Computed values

Q: What does PBE0-D3(BJ) on r2SCAN+rVV10 geometries give for the reaction In-O + HCl → In-Cl + H-O of one molecule with one In-O bond in a-InGaZnO4 (bond length 2.15 Å (representative site), attacked In bonded to 5 O, leaving O bonded to 1 Ga, 1 Zn and 2 In, angles to the bond 105°, 106° and 120°) (remark: a learned potential made the glass)?
A: The computed gap of the cell at Γ (before the molecule comes) is 3.24 eV.